Computed values

formula & symmetry & functional & mass that the first step gives off as I [%] \\
\hline
tetragonal Cs₄InI₅ & P4 & r²SCAN+rVV10 & 9.9 \\